According to PBEsol on rescaled r²SCAN geometries, one B atom captured by the Al monovacancy in ScAl (space group Pm-3m) (remark: not checked against measurements) has a base-10 logarithm of the number of vacancies per host atom needed to bind half of the boron atoms at 100 °C of -14.3, a base-10 logarithm of the number of vacancies per host atom needed to bind half of the boron atoms at 400 °C of -8.3 and a base-10 logarithm of the number of vacancies per host atom needed to bind half of the boron atoms at 800 °C of -5.6.